DFT results

When C6Mo3Ta2Zr in No. 10 is calculated with GGA-PBE, the DOS near EF (about ±0.4 eV) is 0.406 states/eV per atom.
When CoO4SrY in No. 63 (Amm2 chemical order, 78% hetero-pairs) is calculated with AM05, the DOS near EF (about ±0.4 eV) is 0.395 states/eV per atom, the spin polarisation near the Fermi level is -54.95 % and the maximum site-projected spin moment is 0.818 μB.
We ran LDA on Al2NCl in P3m1 (on the lattice of Ga2NCl) (remark: doubtful) and found that its DOS near EF (about ±0.4 eV) is 0.099 states/eV per atom.
When ZrTiV2Co4Si4 in Pm (+2% biaxial strain in the (001) plane) is calculated with GGA-PBE, the DOS near EF (about ±0.4 eV) is 0.847 states/eV per atom, the strain energy per atom is 10.08 meV atom⁻¹ and the average in-plane stress (σxx + σyy)/2 (tensile > 0) is 6.072 GPa.
We ran r²SCAN on NiPd in No. 59 (spin-restricted) (remark: doubtful) and found that its DOS near EF (about ±0.4 eV) is 1.883 states/eV per atom.
We ran GGA-PBE on RuS4Ta in No. 14 (at 15 GPa) and found that its DOS near EF (about ±0.4 eV) is 0.441 states/eV per atom.
When C4Ge2Pb3Sn3 in No. 156 (at 1.5 GPa) is calculated with r²SCAN, the DOS near EF (about ±0.4 eV) is 0.183 states/eV per atom.
When N2TaV in No. 174 (at 4.5 GPa) is calculated with GGA-PBE, the DOS near EF (about ±0.4 eV) is 0.238 states/eV per atom.
We ran r2SCAN+rVV10 on MoNbSe8Ta2 in No. 44 (ε_biax = +3.6% in the (010) plane, all other strains zero) (remark: doubtful) and found that its DOS near EF (about ±0.4 eV) is 0.561 states/eV per atom.
When CGe7 in No. 12 (+0.75% isotropic strain within the (001) plane) is calculated with GGA-PBEsol, the DOS near EF (about ±0.4 eV) is 0.124 states/eV per atom, the strain energy per atom is 1.119 meV atom⁻¹ and the average in-plane stress (σxx + σyy)/2 (tensile > 0) is 1.260 GPa.
We ran GGA-PBEsol on HfO4W in No. 7 and found that its DOS near EF (about ±0.4 eV) is 0.338 states/eV per atom.
When Au4Co in No. 2 is calculated with revPBE, the DOS near EF (about ±0.4 eV) is 0.834 states/eV per atom and the maximum site-projected spin moment is 1.911 μB.
We ran GGA-PBE on HfTaV4 in No. 166 (remark: doubtful) and found that its DOS near EF (about ±0.4 eV) is 1.480 states/eV per atom.
We ran optB88-vdW on As5Hf5O2 in No. 12 and found that its DOS near EF (about ±0.4 eV) is 0.391 states/eV per atom.
We ran r²SCAN on O6PbRe2 in No. 166 (-2.4% strain applied along the [0001] axis) and found that its DOS near EF (about ±0.4 eV) is 0.382 states/eV per atom.
We ran GGA-PBE on N6Nb5Ta in No. 187 (+1.2% isotropic strain within the (0001) plane) and found that its DOS near EF (about ±0.4 eV) is 0.226 states/eV per atom, its strain energy per atom is 6.520 meV atom⁻¹ and its average in-plane stress (σxx + σyy)/2 (tensile > 0) is 8.197 GPa.